MACE-MPA-0 (machine-learned potential) gives NaAgGaAlO4 [I-4, #82] (remark: doubtful: the cell and its end members may not have kept one structure) a ΔE_mix vs. I-4 Ag2GaAlO4 and I-4 Na2GaAlO4 of 0.701 meV per atom.